Calculated properties

zinc-blende Si0.5Ge0.5 in F-43m, ε_[111] = -1%, uniaxial; Tersoff (force field); E(ε) − E(0): 1.104 meV/atom; tension-positive uniaxial stress: -1.665 GPa
InBNSb in P3m1, +2.4% biaxial strain in the (0001) plane; r²SCAN (remark: without LO-TO splitting); ω_max(Γ): 835 cm^-1
Ge4SSeTe2, sheet; HSE06@PBE; computed E_g (direct): 1.157 eV
rhombohedral ordered Mg0.75Zn0.25O in R-3m, ε_[0001] = +0.5%, uniaxial; GGA-PBE; lattice constant a: 3.022 angstrom; cell length c: 29.73 angstrom; density: 4.286 g/cc; average nearest-neighbour interatomic distance: 2.131 angstrom; minimum distance from O to its nearest neighbors: 2.119 angstrom; distance from O to its farthest first-shell neighbor: 2.168 angstrom